Calculated properties

PbCdGeS4 (space group I-4) | r2SCAN+rVV10 | enthalpy of formation: -0.6 eV per atom
chromium(VI) oxide (CrO3) (space group P3121, No. 152) | r2SCAN+rVV10 | enthalpy of formation: -1.7 eV per atom; vs expt.: CrO3 (Ama2): formation enthalpy -578 kJ/mol, or -1.5 eV/atom (298 K)
BaMgBiAs (space group I4/mmm) | r2SCAN+rVV10 | enthalpy of formation: -1.0 eV per atom
calcium azide (Ca(N3)2) (space group C2/m, No. 12) | r2SCAN | enthalpy of formation: -0.1 eV per atom; vs expt.: Ca(N3)2 (Fddd): formation enthalpy 0.0217 eV/atom (298 K)
Ca2PdTiO6 (space group C2/m) | r2SCAN | enthalpy of formation: -2.5 eV per atom
boron trioxide (B2O3) (space group P42/mnm, No. 136) | r2SCAN | enthalpy of formation: -2.5 eV per atom; vs expt.: B2O3 (amorphous, vitreous): formation enthalpy -1252.2 kJ/mol (298 K)
KIBr2Cl2 (space group P21/m, No. 11) | r2SCAN+rVV10 | enthalpy of formation: -0.8 eV per atom
KAuSe (space group Cmcm, No. 63) | r2SCAN | enthalpy of formation: -0.8 eV per atom
Y(CO3)Cl (space group P-6m2, No. 187) | r2SCAN | enthalpy of formation: -2.4 eV per atom
zinc cyanamide (ZnCN2) (space group R-3m, No. 166) | r2SCAN | enthalpy of formation: -0.1 eV per atom
Ca5P8 (space group C2/m, No. 12) | r2SCAN | enthalpy of formation: -1.1 eV per atom
WRePt (space group P-6m2, No. 187) | PBEsol | enthalpy of formation: 0.0 eV per atom
LaCuP2 (space group I4/mmm, No. 139) | r2SCAN+rVV10 | enthalpy of formation: -1.0 eV per atom
NaGeCl3 (space group R3c, No. 161) | r2SCAN+rVV10 | enthalpy of formation: -1.4 eV per atom
RbBi2F7 (space group Pmmn, No. 59) | PBEsol | enthalpy of formation: -2.5 eV per atom
Ti3Rh5 (space group P21/m, No. 11) | r2SCAN | enthalpy of formation: -0.8 eV per atom
Na2SiP2 (space group Ibam, No. 72) | r2SCAN | enthalpy of formation: -0.5 eV per atom
Mg2Zn2Mo5N9 (space group R3m, No. 160) | PBEsol | enthalpy of formation: -0.7 eV per atom
NaI3Br3 (space group Cm) | r2SCAN+rVV10 | enthalpy of formation: -0.5 eV per atom
Zr11NbSbTe3 (space group P1) | r2SCAN | enthalpy of formation: -0.5 eV per atom
NiAs-type MgS (space group P63/mmc) | r2SCAN | enthalpy of formation: -1.7 eV per atom; vs expt.: MgS (Fm-3m): formation enthalpy -84.39 kcal/mol (298 K)
PdPtZn6 (space group P4/mmm, No. 123) | r2SCAN | enthalpy of formation: -0.4 eV per atom
VRe (space group Pm-3m, No. 221) | r2SCAN | enthalpy of formation: -0.4 eV per atom
NaPd2PtCd2 (space group P4/mmm) | r2SCAN | enthalpy of formation: -0.3 eV per atom
stishovite (silicon dioxide) (space group P42/mnm, No. 136) | HSE06 | enthalpy of formation: -2.8 eV per atom; vs expt.: formation enthalpy -874.4 kJ/mol (stishovite, 298 K)
KGeBrF2 (space group Pnma, No. 62) | r2SCAN+rVV10 | enthalpy of formation: -2.1 eV per atom
ZrBrCl (space group Pm, No. 6) | r2SCAN+rVV10 | enthalpy of formation: -1.8 eV per atom
Rb2ZrBr2Cl4 (space group I4/m, No. 87) | r2SCAN+rVV10 | enthalpy of formation: -2.2 eV per atom
Cs2ZrF6 (space group Fm-3m) | r2SCAN | enthalpy of formation: -3.7 eV per atom
LiYIn2 (space group Cmcm, No. 63) | PBEsol | enthalpy of formation: -0.5 eV per atom
monoclinic sodium antimony disulfide (space group C2/c, No. 15) | r2SCAN | enthalpy of formation: -0.8 eV per atom
KScOF2 (space group P4/mmm, No. 123) | r2SCAN | enthalpy of formation: -3.6 eV per atom